Computed values

We ran ωB97M-V//ωB97X-D3(BJ) on the gas-phase ion-pair formation e⁻ + NEtMe2 → NMe2⁻ + C2H5⁺ + e⁻ (parent molecule: ethyldimethylamine) (remark: not checked against measurements) and found that its thermochemical onset at 0 K is 10.78 eV.